formula	symmetry	case	method	result
ZrZnPbAl	Pmmm	-	DFT (r2SCAN)	density of states within about 0.2 eV of the Fermi energy 0.439 states/eV per atom; polycrystalline shear modulus in the Voigt-Reuss-Hill approximation 34.31 GPa; VRH Young's modulus 91.16 GPa; polycrystalline Poisson's ratio ν (Hill average) 0.329; longitudinal acoustic velocity (polycrystalline average) 4.028 km/s; S-wave velocity of the polycrystalline material 2.035 km/s
C6H8N2O2	P21/c	at 1.5 GPa	HSE06+D3(BJ)	theoretical minimum vertical band gap 3.271 eV